First-principles data

## gamma-ZrH (space group P42/mmc)
DFT (r2SCAN) results
remark: doubtful
mean Fermi speed: 3.455 10⁵ m/s

## L12 Pt3Ag (space group Pm-3m), Sr substituting for Ag, 1 in 8
DFT (r2SCAN) results
density of states N(E) averaged over approximately E_F ± 0.4 eV: 0.834 states/eV per atom

## cubic TiRuRhIn(110) surface (space group F4̄3m), 4.4 Å thick layer
N12 results
remark: doubtful: it includes the strain energy of another functional's geometry
surface energy: 1.8 J/m2

## cubic lead(IV) sulfide (space group Pa3̄)
r2SCAN+SOC results
remark: doubtful: it includes the strain energy of another functional's geometry
E_form: -0.3 eV atom⁻¹

## Pt8Ga (space group I4/mmm)
PET-OMat-S (machine-learned potential) results
Voigt–Reuss–Hill shear modulus: 45.38 GPa
VRH Young's modulus: 127.7 GPa
c11: 306.7 GPa
c12: 167.8 GPa
c13: 212.7 GPa
c33: 257.0 GPa

## monoclinic HfZr₃SeTe₇ (space group Pm), neutral V_Te (site 2 of 7), 24-atom host supercell
r2SCAN+SOC results
density of states N(E) averaged over approximately E_F ± 0.4 eV: 0.402 states/eV per atom

## orthorhombic Cd₃Zn₂Se₂Te₃ (space group Imm2)
HSE12s results
calculated VBM–CBM gap: 1.5 eV

## cubic BaAuGe (space group P2₁3), In_Au, substitution level 1/8
DFT (PBEsol) results
energy of substitution: 0.8 eV

## orthorhombic HfTiW₁₄ (space group Cmmm), neutral V_W (site 4 of 6), 32-atom host supercell
hybrid DFT (HSE06) results
density of states N(E) averaged over approximately E_F ± 0.4 eV: 0.469 states/eV per atom

## HfAu4Ga (space group Cmmm)
HSE12s results
calculated VBM–CBM gap: 0.0 eV

## monoclinic Pd₂NiAu₃Sn₆(110) surface (space group C2/m), 12.1 Å thick layer
hybrid DFT (HSE06) results
density of states N(E) averaged over approximately E_F ± 0.2 eV: 0.412 states/eV per atom

## rhombohedral BaCoF₆(112̄0) surface (space group R3̄m), 10.9 Å thick layer
DFT (r2SCAN) results
net magnetic moment μ: 0.6 μB/atom